TiTa<sub>3</sub>C<sub>4</sub> (#221) / LDA / density of states within about 0.2 eV of the Fermi level: 0.305 states/eV per atom
rutile ruthenium dioxide / HSE06 / density of states within about 0.2 eV of the Fermi level: 0.182 states/eV per atom
Pd3Sn (Fm-3m), on the lattice of Cu3Sn / PBEsol / density of states within about 0.2 eV of the Fermi level: 0.364 states/eV per atom / mean Fermi velocity: 9.287 10⁵ m/s
Al<sub>3</sub>Ni<sub>3</sub>PtCo (#38), +1.5% equibiaxial strain in (010), other strain components zero / BEEF-vdW / density of states within about 0.2 eV of the Fermi level: 0.637 states/eV per atom
W2Cr3N5 (P-6m2) / TM / density of states within about 0.2 eV of the Fermi level: 0.827 states/eV per atom
RuZr<sub>4</sub>Si<sub>4</sub> (#12), +3.6% shear deformation between [010] and [001] / r2SCAN / density of states within about 0.2 eV of the Fermi level: 0.431 states/eV per atom / energy relative to the unstrained cell: 10.31 meV/atom / shear stress: 5.361 GPa
GaIn<sub>3</sub>N<sub>3</sub>Sb (#156) / LDA / density of states within about 0.2 eV of the Fermi level: 0.204 states/eV per atom
MoZrSe<sub>2</sub>Te<sub>2</sub> (#164) / LDA (remark: doubtful) / density of states within about 0.2 eV of the Fermi level: 0.572 states/eV per atom
Lu2SnO (P4/nmm) / PBEsol / density of states within about 0.2 eV of the Fermi level: 0.168 states/eV per atom
NiCoPd<sub>2</sub>Ge<sub>2</sub> (#115) / PBEsol / density of states within about 0.2 eV of the Fermi level: 0.431 states/eV per atom
Ce2GeCl2 (P-3m1), at 6 GPa / rev-vdW-DF2 / density of states within about 0.2 eV of the Fermi level: 2.588 states/eV per atom / spin polarisation near the Fermi level: 86.55 % / largest spin moment on one atom: 0.788 μB
AlGa<sub>2</sub>N<sub>2</sub>Sb (#156) / r2SCAN+SOC / density of states within about 0.2 eV of the Fermi level: 0.171 states/eV per atom
Hf3VCo4 (P4/mmm), -2% biaxial strain in the (001) plane / HISS / density of states within about 0.2 eV of the Fermi level: 0.231 states/eV per atom / spin polarisation near the Fermi level: 63.32 % / largest spin moment on one atom: 1.701 μB
Co<sub>4</sub>WNb<sub>5</sub> (#123), uniaxially strained by +0.75% along [001] / r2SCAN+SOC / density of states within about 0.2 eV of the Fermi level: 1.083 states/eV per atom
Hf2Co6B (Fm-3m) / PBEsol / density of states within about 0.2 eV of the Fermi level: 0.810 states/eV per atom / spin polarisation near the Fermi level: 3.02 % / largest spin moment on one atom: 0.374 μB
InTlLaAsSe<sub>4</sub> (#10) / TM / density of states within about 0.2 eV of the Fermi level: 0.078 states/eV per atom
Sn<sub>2</sub>IrMg (#63), +3% strain along the [001] axis, no transverse cell relaxation / LDA / density of states within about 0.2 eV of the Fermi level: 0.316 states/eV per atom
Hg<sub>3</sub>AuSr<sub>2</sub> (#44), cell parameters taken from Sr<sub>2</sub>AuZn<sub>3</sub> / r2SCAN / density of states within about 0.2 eV of the Fermi level: 0.547 states/eV per atom
ScZr2Rh4Zn (R-3m), +3% biaxial strain in the (11-20) plane / rMS-RPBEl / density of states within about 0.2 eV of the Fermi level: 0.514 states/eV per atom
BiSnIn<sub>2</sub>Au (#156), +3% equibiaxial strain in (0001), other strain components zero / r2SCAN+rVV10 / density of states within about 0.2 eV of the Fermi level: 0.467 states/eV per atom
BaYPt4 (F-43m) / optPBE-vdW / density of states within about 0.2 eV of the Fermi level: 0.726 states/eV per atom
NbCr3Al2C2 (P3m1) / HISS (remark: doubtful: the average over energy may be far from the value at the Fermi level itself, and can even change the other way) / density of states within about 0.2 eV of the Fermi level: 0.254 states/eV per atom
CuO (R3m), +1.6% biaxial strain in the (0001) plane / PBEsol / density of states within about 0.2 eV of the Fermi level: 1.236 states/eV per atom / energy relative to the unstrained cell: 2.444 meV/atom / mean in-plane stress, positive in tension: 2.226 GPa
Y2MnRu2 (Immm, #71) / r2SCAN+rVV10 / density of states within about 0.2 eV of the Fermi level: 0.605 states/eV per atom / spin polarisation near the Fermi level: 17.98 % / largest spin moment on one atom: 3.889 μB
TaAg3 (I4/mmm), on the lattice of TaPd3 / PBEsol / density of states within about 0.2 eV of the Fermi level: 0.699 states/eV per atom / mean Fermi velocity: 3.470 10⁵ m/s / shear modulus (Hill average): 52.90 GPa / Young's modulus (Hill average): 149.1 GPa / elastic constant C11: 313.4 GPa / elastic constant C12: 299.6 GPa
MoMn<sub>2</sub>SeTe<sub>5</sub> (#8) / vdW-DF-cx (remark: doubtful) / density of states within about 0.2 eV of the Fermi level: 0.708 states/eV per atom / spin polarisation near the Fermi level: -37.10 % / largest spin moment on one atom: 2.998 μB
AuPt<sub>3</sub> (#65) / WC / density of states within about 0.2 eV of the Fermi level: 1.216 states/eV per atom / mean Fermi velocity: 3.781 10⁵ m/s
IrLaSbO<sub>6</sub> (#149), -1.5% equibiaxial strain in (0001) / LDA (VWN) / density of states within about 0.2 eV of the Fermi level: 0.633 states/eV per atom / spin polarisation near the Fermi level: -63.43 % / largest spin moment on one atom: 0.497 μB
MgScPt4Ge2 (Amm2) / LDA / density of states within about 0.2 eV of the Fermi level: 0.329 states/eV per atom
Pt<sub>3</sub>V<sub>2</sub> (#71), +1.5% equibiaxial strain in (100) / OFR2 / density of states within about 0.2 eV of the Fermi level: 0.829 states/eV per atom
InSc<sub>5</sub>Te<sub>4</sub> (#87), at p = 0.5 GPa / BEEF-vdW / density of states within about 0.2 eV of the Fermi level: 0.549 states/eV per atom
Ta7V (Pmmm) / MS-B86bl / density of states within about 0.2 eV of the Fermi level: 1.404 states/eV per atom